optB88-vdW//rev-vdW-DF2 predicts that the reaction Mo(N(CH3)2)2* + O* → Mo(CH3NCH2)(N(CH3)2)* + OH* on Mo(321) (remark: the same calculation in rev-vdW-DF2 missed its lab check) has an activation barrier from the separately adsorbed reactants of 1.18 eV.

optB88-vdW//rev-vdW-DF2 predicts that the reaction CH3CH2OH* + F* → CH3CH2O* + HF* on the Ir(111) surface (remark: the same calculation in rev-vdW-DF2 missed its lab check; a lower minimum lies just before the saddle; the top lies below the separated reactants or products) has an activation barrier from the separately adsorbed reactants of 0.16 eV.